Simulation summary

Hf4O (Pm-3m) by MACE-MPA-0 (machine-learned potential) => polycrystalline longitudinal sound velocity 3.985 km s⁻¹, S-wave velocity of the polycrystalline material 2.009 km s⁻¹, ΘD (elastic) 256.1 K
KRuO3 (Pm-3m) by PET-OMat-S (machine-learned potential) => polycrystalline longitudinal sound velocity 7.269 km s⁻¹, S-wave velocity of the polycrystalline material 4.089 km s⁻¹, ΘD (elastic) 591.9 K
Hf3VFe4 (P4/mmm) by DFT-r2SCAN (remark: doubtful) => polycrystalline longitudinal sound velocity 4.404 km s⁻¹, S-wave velocity of the polycrystalline material 2.501 km s⁻¹, ΘD (elastic) 335.5 K
RhZn7 (Fm-3m) by DFT-r2SCAN => polycrystalline longitudinal sound velocity 4.572 km s⁻¹, S-wave velocity of the polycrystalline material 2.191 km s⁻¹, ΘD (elastic) 305.9 K